DFT results

| Formula | Space group | Case | Functional | Remark | Result | expt. |
|---|---|---|---|---|---|---|
| Au5Ga4Sb3 | R-3m, rhombohedral | wavelength: 633, thickness: 10 | PBEsol, from the optical spectrum | - | Drude plasma energy ħω_p 5.73 eV | - |
| PoS2 | R-3m, rhombohedral | - | hybrid DFT (HSE06) | - | theoretical min. direct gap 1.34 eV | - |
| K3AuSe2 | R-3c | - | r2SCAN+rVV10 | - | density 3.85 g/cm³; E_compound − E_competing phases -48 meV atom⁻¹; atomization energy per atom 3.09 eV/atom | - |
| LaNiPt4 | P-6m2, hexagonal | - | DFT (r2SCAN) | - | V/N 18 Å^3/atom | - |
| Br3Li5O | Immm, orthorhombic | - | DFT (r2SCAN) | - | static k value 18 | - |
| CaFHO | Pmn2_1, orthorhombic | - | the Bethe-Salpeter equation (on r2SCAN's bands) | - | total oscillator strength f_tot of the first bright exciton 2.19 per nm³; oscillator strength of the first bright exciton along its strongest polarization direction 6.6 per nm³; lowest singlet exciton binding energy from the Bethe–Salpeter equation 1.290 eV; energy of the first bright exciton relative to the lowest singlet exciton 0.000 meV | - |
| BiInTe3 | R3m, rhombohedral | - | DFT (r2SCAN) | - | ion-clamped dielectric constant (r²SCAN) 19.39 | - |
| Cs6AgSn8 | R-3 | - | r2SCAN+rVV10 | - | density 4.49 g/cm³; atomization energy per atom 2.68 eV/atom; N(E_F) 0.568 per eV per atom | - |
| BCl2Nb2 | P-3m1, trigonal | - | r2SCAN+rVV10 | - | V/N 17 Å^3/atom | - |
| CsF4RbSn | Pnma, orthorhombic | - | r2SCAN+rVV10 | - | formation energy -2.8 eV/atom | - |
| Mg2SiTe4 | I-4 | - | r2SCAN+rVV10 | - | pressure derivative of the average refractive index (dn/dP) 41.59 10⁻³ per GPa; maximum stress-optic constant C 21.9 per TPa; largest longitudinal-mode acousto-optic figure of merit 93.09 10⁻¹⁵ s³/kg; max. Brillouin FOM (n⁷p²/ρv) 1834.2 10⁻⁹ m² s/kg | - |
| BiPS2Ti2 | R-3m, rhombohedral | - | DFT (r2SCAN) | - | density 5.55 g/cm³; E_compound − E_competing phases 60 meV atom⁻¹; atomization energy per atom 4.63 eV/atom; N(E_F) 0.46 per eV per atom | - |
| Lu3Pb2ScTe2 | R3m, rhombohedral | - | DFT (r2SCAN) | - | magnetic moment per atom 0.0 μB per atom | - |
| AlCuTe2 | I-42d, tetragonal | - | hybrid DFT (HSE06) | - | theoretical min. direct gap 2.26 eV | band gap = 2.06 eV (chalcopyrite, 300 K) |
| CuI4Tl3 | I-43m, cubic | - | r2SCAN+rVV10 | without LO-TO splitting | highest-frequency Γ mode without LO–TO splitting 107 cm⁻¹ | - |
| BiCdIO2 | Cmc2_1, orthorhombic | - | r2SCAN+rVV10 | - | formation energy -1.2 eV/atom | - |
| Hf3HgB4 | P-6m2 | - | phonons alone in PBEsol, at 300 K, with spin-orbit coupling | - | phonon-limited electrical resistivity at room temperature including spin-orbit coupling 11.99 micro-ohm cm; electron mean free path at room temperature including spin-orbit coupling 16.8 nm | - |
| Hg3I2Te2 | C2, monoclinic | - | DFT (r2SCAN) | - | density 7.01 g/cm³; E_compound − E_competing phases -49 meV atom⁻¹; atomization energy per atom 1.52 eV/atom | Hg3I2Te2 (phase not stated): density = 7.08 g/cm³ (powder) |
| LiMgPtSb | F-43m, cubic | - | PBEsol with the coupling to phonons | - | Sommerfeld coefficient 1.15 mJ/(mol K²) | - |
| O6TeW | R-3, rhombohedral | - | DFT (r2SCAN) | - | hole effective mass in the heaviest direction 4.09 m_0; splitting between the top two valence bands at the VBM 0.00 eV; smallest splitting between the lowest and next conduction bands near the conduction band minimum 1.25 eV; minimum splitting between the top two valence bands near the VBM 0.00 eV; splitting between the spin-up and spin-down conduction band minima 0.00 eV; splitting between the spin-up and spin-down valence band maxima 0.00 eV | - |
| AlB2 | I41/amd | - | DFT (r2SCAN) | - | density 3.24 g/cm³; atomization energy per atom 5.22 eV/atom; N(E_F) 0.137 per eV per atom | AlB2 (hexagonal, P6/mmm): density = 3.17 g/cm³ (X-ray density) |
| Li4Si4Y3 | Immm, orthorhombic | - | DFT (r2SCAN) | - | α_sol (flat surface) 53 %; −ε′/ε″ (300 nm) 0.00; spectral reflectance at 300 nm 42 %; daylight transmittance at a film thickness of 10 nm 27 %; ΔR between polarizations at 300 nm 13 points | - |
| NbReSi | P-62m, hexagonal | - | DFT (r2SCAN) | - | magnetic moment per atom 0.0 μB per atom | - |
| NbS3Se | P-1, triclinic | - | r2SCAN+rVV10 | - | electron DOS mass 1.30 m_0; effective electron mass m_n* in the direction of lowest mass 0.30 m_0; electron effective mass in the heaviest direction 5.05 m_0; energy of the next band above the CBM at the same k-point, relative to the CBM 0.56 eV; hole DOS mass 2.06 m_0; m_h* along the lightest direction 0.53 m_0 | - |